At the r2SCAN+rVV10 level, a 2-atom rhenium cluster adsorbed on the hydrogen-passivated 4H-SiC(0001) surface (one H per outermost Si) (lowest energy found, reactions with the surface allowed) (remark: it reacts with the surface, and a lower structure may well be missing) shows a min. d(Re–Re), intracluster of 2.18 angstrom, a closest contact with a surface H atom of 1.66 angstrom, a qB(cluster) of 0.10 e, a net Hirshfeld spin moment of the cluster of 0.0 Bohr magnetons and a cluster–support adhesion energy, E_adh (gas-phase cluster fixed in the adsorbed geometry as reference, positive for binding) of 5.49 eV.
According to r2SCAN+rVV10, a 2-atom Re cluster on bare CoSi2(111), ending in a Si-Co-Si trilayer (lowest flat-lying form) has a min. d(Re–Re), intracluster of 2.27 angstrom, a closest contact with a surface Co atom of 2.36 angstrom, a qB(cluster) of -0.22 e, a net Hirshfeld spin moment of the cluster of 0.0 Bohr magnetons and a cluster–support adhesion energy, E_adh (gas-phase cluster fixed in the adsorbed geometry as reference, positive for binding) of 8.40 eV.